Simulation summary

When TiWS₂Te₂ [P-6m2] (uniaxial strain ε = +1% along [11-20]) is calculated with r²SCAN+rVV10, the lattice constant a is 3.439 Å, the lattice constant c is 13.06 Å, the density is 6.796 g/cm³, the mean distance to the nearest neighbour is 2.591 Å, the shortest distance from Te to its first shell of neighbours is 2.708 Å and the longest distance from Te to its first shell of neighbours is 2.715 Å.